amorphous mixed oxide of indium, gallium and zinc in the atomic proportions 5:1:3, Ga atom (neighbours O at 1.79, 1.82 and 1.89 Å; nearest metal Zn at 3.14 Å; 2.32 Å from the defect) with the most spin in its sphere at an O vacancy holding one H (charge 0; as H on metal; the missing O was bonded to 1 Ga and 2 Zn; nearest metals Zn at 1.6 Å, Zn at 2.0 Å, Ga at 2.3 Å, In at 3.1 Å and Ga at 3.4 Å) by r²SCAN (remark: a learned potential made the glass; it may ionize in a larger cell; this form is never the stable one in HSE06) → local s spin magnetization inside the PAW sphere 0.065 electrons, spin-up minus spin-down p occupancy of the atom's PAW sphere 0.074 electrons, d-orbital spin population in the atom's PAW sphere 0.012 electrons
amorphous oxide of In and Ga in the atomic ratio 1:2, O atom (neighbours Ga at 1.83 Å (which has 4 O), Ga at 1.84 Å (4 O), In at 2.16 Å (4 O); 3.11 Å from the defect) at an O vacancy holding one H (charge 0; as H on metal; the missing O was bonded to 1 In and 2 Ga; nearest metals Ga at 1.7 Å, In at 2.1 Å, Ga at 2.4 Å, In at 3.0 Å and Ga at 3.6 Å) by HSE06 on r2SCAN geometries (remark: a learned potential made the glass; it may ionize in a larger cell; this form is never the stable one in HSE06) → local s spin magnetization inside the PAW sphere 0.006 electrons, spin-up minus spin-down p occupancy of the atom's PAW sphere 0.033 electrons
amorphous Ga-Zn oxide (Ga:Zn = 2:1), H atom (neighbours Ga at 1.72 Å (which has 3 O), Ga at 1.74 Å (4 O); nearest O at 2.69 and 2.82 Å) at an O vacancy holding one H (charge 0; as H on metal; the missing O was bonded to 2 Ga and 1 Zn; nearest metals Ga at 1.8 Å, Ga at 1.9 Å, Zn at 3.3 Å, Ga at 3.3 Å and Ga at 3.3 Å) by r²SCAN (remark: a learned potential made the glass; the structure isn't a minimum in HSE06; it may ionize in a larger cell; this form is never the stable one in HSE06) → local s spin magnetization inside the PAW sphere 0.002 electrons
amorphous oxide of Ga and Zn in the atomic ratio 1:1, Zn atom (neighbours O at 1.92, 1.98, 1.99 and 1.99 Å; nearest metal Zn at 2.97 Å; 4.12 Å from the defect) at an O vacancy holding one H (charge 0; as H on metal; the missing O was bonded to 2 Ga and 1 Zn; nearest metals Ga at 1.9 Å, Ga at 2.0 Å, Zn at 3.4 Å, Ga at 3.7 Å and Ga at 3.7 Å) by HSE06 on r2SCAN geometries (remark: a learned potential made the glass; this form is never the stable one in HSE06) → local s spin magnetization inside the PAW sphere 0.002 electrons, spin-up minus spin-down p occupancy of the atom's PAW sphere 0.001 electrons, d-orbital spin population in the atom's PAW sphere 0.000 electrons